borophosphosilicate glass (BPSG) with 3 B and 2 P atoms per 14 Si atoms (Si28B6P4O75 cell), reaction B-O + HBr → B-Br + H-O of one molecule with one B-O bond, one bond selected for low product energy, r = 1.35 Å, CN(attacked B) = 3 O, CN(leaving O) = 1 B + 1 Si, angle at the leaving atom 134° | r2SCAN on r2SCAN+rVV10 geometries (remark: barely checked against measurements; the glass is a bond-switching model; probably about 0.2 eV too low, to judge by coupled cluster on molecules; the attacked bond doesn't fully break) | transition-state energy relative to the gas-phase molecule and pristine glass: 1.12 eV | barrier to reaction from the molecule's energetically most favourable state beside the bond: 0.64 eV
the aqueous cleavage of the Si-C bond of Si(OH)2F-CH2SiH3 (a cluster model of SiC or SiCO) by water (helped by ethylenediamine), 3 further explicit waters, etchant at 1 mol/L, associative path | r2SCAN-D4/SMD//B3LYP-D4 (remark: this method missed its lab check; the change with temperature is unreliable) | common logarithm of the transition-state theory (TST) rate per bond per second in 1 molar etchant at 80 °C: -4.5